Computed values

ordered Sr0.5Ca0.5RuO3 (space group I-42m) by DFT (PBEsol) => energy of formation -1.90 eV per atom